Computed values

| formula | case | method | remark | energy of the transition state relative to the gas-phase reactant [eV] |
|---|---|---|---|---|
| the reaction MoCl4* → MoCl3* + Cl* on Mo(110) precovered with 8.0 Cl per nm² | 1.12 nm² cell | optB88-vdW//rev-vdW-DF2 | the same calculation in rev-vdW-DF2 missed its lab check on clean surfaces' barriers; the barrier may be far too high, as the path may not begin at the reactant's lowest pose; any barrier to entering the layer is left out | -0.01 |